* CmO2 (Fm-3m): r²SCAN ε_2^inter(0.5 eV) 13, ε_2^inter(0.75 eV) 3.5, ε_2^inter(1 eV) 4.3, ε_2^inter(1.25 eV) 1.6, ε_2^inter(1.5 eV) 0.65, ε_2^inter(2 eV) 3.2
* Y4MgAgAl2 (R-3m): r²SCAN ε_2^inter(3 eV) 13, ε_2^inter(5 eV) 4.5
* La-Rh-Pd compound La4Rh3Pd (Pmm2): r²SCAN ε_2^inter(3 eV) 15, ε_2^inter(5 eV) 8.1
* Hf-Co-Pd compound HfCo4Pd (F-43m): r²SCAN ε_2^inter(0.5 eV) 75, ε_2^inter(0.75 eV) 59, ε_2^inter(1 eV) 64, ε_2^inter(1.25 eV) 47, ε_2^inter(1.5 eV) 38, ε_2^inter(2 eV) 18
* Ir2Zn2B (iridium zinc boride) (Cmcm): r²SCAN ε_2^inter(0.5 eV) 45, ε_2^inter(0.75 eV) 37, ε_2^inter(1 eV) 26, ε_2^inter(1.25 eV) 21, ε_2^inter(1.5 eV) 15, ε_2^inter(2 eV) 16
* Sr-Pd-Zn compound Sr3Pd7Zn2 (R-3m): r²SCAN ε_2^inter(0.5 eV) 55, ε_2^inter(0.75 eV) 32, ε_2^inter(1 eV) 25, ε_2^inter(1.25 eV) 28, ε_2^inter(1.5 eV) 27, ε_2^inter(2 eV) 20
* Sc-Ni-Sn compound Sc2Ni9Sn (P4/mmm): r²SCAN ε_2^inter(3 eV) 15, ε_2^inter(5 eV) 7.9
* Ba-Pd-Sn compound BaPd4Sn2 (I4/mcm): r²SCAN ε_2^inter(3 eV) 8.8, ε_2^inter(5 eV) 5.3
* La-Ni-Zn compound LaNi4Zn (P-6m2): r²SCAN ε_2^inter(3 eV) 12, ε_2^inter(5 eV) 7.3
* Y-Ag-Sn compound Y3Ag4Sn4 (Immm): r²SCAN ε_2^inter(3 eV) 19, ε_2^inter(5 eV) 6.8
* ScNi2Si2 (scandium nickel silicide) (P4/nmm): r²SCAN ε_2^inter(3 eV) 14, ε_2^inter(5 eV) 7.4
* Mg-Au-Ga compound MgAu3Ga (Pmmn): r²SCAN ε_2^inter(3 eV) 8.4, ε_2^inter(5 eV) 4.2
* Sr-Pd-Cu compound Sr4Pd3Cu (Pmm2): r²SCAN ε_2^inter(3 eV) 7.5, ε_2^inter(5 eV) 3.5
* Y8PtP3Se4 (R-3m): r²SCAN ε_2^inter(3 eV) 7.3, ε_2^inter(5 eV) 7.6
* ordered Ba0.2Ca0.8Ag (P4/mmm): r²SCAN ε_2^inter(0.5 eV) 53, ε_2^inter(0.75 eV) 16, ε_2^inter(1 eV) 7.9, ε_2^inter(1.25 eV) 5.5, ε_2^inter(1.5 eV) 6.9, ε_2^inter(2 eV) 10
* TiVCP (P-6m2): r²SCAN ε_2^inter(0.5 eV) 60, ε_2^inter(0.75 eV) 50, ε_2^inter(1 eV) 41, ε_2^inter(1.25 eV) 35, ε_2^inter(1.5 eV) 29, ε_2^inter(2 eV) 22
* MgIr2Si2 (magnesium iridium silicide) (I4/mmm): r²SCAN ε_2^inter(0.5 eV) 30, ε_2^inter(0.75 eV) 21, ε_2^inter(1 eV) 25, ε_2^inter(1.25 eV) 19, ε_2^inter(1.5 eV) 13, ε_2^inter(2 eV) 21
* UVC2 (Pnma): r²SCAN ε_2^inter(0.5 eV) 62, ε_2^inter(0.75 eV) 45, ε_2^inter(1 eV) 37, ε_2^inter(1.25 eV) 26, ε_2^inter(1.5 eV) 22, ε_2^inter(2 eV) 18
* Y-Ir-Al compound YIr2Al2 (I4/mmm): r²SCAN ε_2^inter(3 eV) 14, ε_2^inter(5 eV) 6.9
* SrGe3 (strontium germanide) (I4/mmm): r²SCAN ε_2^inter(0.5 eV) 125, ε_2^inter(0.75 eV) 55, ε_2^inter(1 eV) 30, ε_2^inter(1.25 eV) 24, ε_2^inter(1.5 eV) 20, ε_2^inter(2 eV) 15
* Ca2AcSnN (P4/mmm): r2SCAN+rVV10 ε_2^inter(0.5 eV) 12, ε_2^inter(0.75 eV) 9.8, ε_2^inter(1 eV) 8.0, ε_2^inter(1.25 eV) 7.5, ε_2^inter(1.5 eV) 7.5, ε_2^inter(2 eV) 8.0
* Mg3Cu8Ge (magnesium copper germanide) (R3m): r²SCAN ε_2^inter(0.5 eV) 182, ε_2^inter(0.75 eV) 78, ε_2^inter(1 eV) 37, ε_2^inter(1.25 eV) 27, ε_2^inter(1.5 eV) 18, ε_2^inter(2 eV) 19
* Ag6Au5Bi (Cmmm): r²SCAN ε_2^inter(3 eV) 5.4, ε_2^inter(5 eV) 4.5
* Sc-Ni-Al compound Sc2Ni3Al (P6_3/mmc): r²SCAN ε_2^inter(3 eV) 11, ε_2^inter(5 eV) 5.6